Calculated properties

Calculations on LaRu4B4 (#86) with r²SCAN yield a N_B,p(EF) of 0.098 per eV per atom of any kind.
Calculations on MgRuB (#70) with r²SCAN yield a N_B,p(EF) of 0.042 per eV per atom of any kind.
Calculations on LiYB4 (#65) with r²SCAN yield a N_B,p(EF) of 0.231 per eV per atom of any kind.
With r²SCAN, we obtain for LaRe4B4 (#86) a N_B,p(EF) of 0.047 per eV per atom of any kind.
Calculations on SrB3C3 (#223) with r²SCAN yield a N_B,p(EF) of 0.046 per eV per atom of any kind.
With r²SCAN, we obtain for Mo2RuB2 (#58) a N_B,p(EF) of 0.043 per eV per atom of any kind.
With r²SCAN, we obtain for Rb2B11C (P4mm) a N_B,p(EF) of 0.128 per eV per atom of any kind.
With r²SCAN, we obtain for RuB2 (Pmmn) a N_B,p(EF) of 0.060 per eV per atom of any kind.
With r²SCAN, we obtain for LiB12C2 (#6) a N_B,p(EF) of 0.175 per eV per atom of any kind.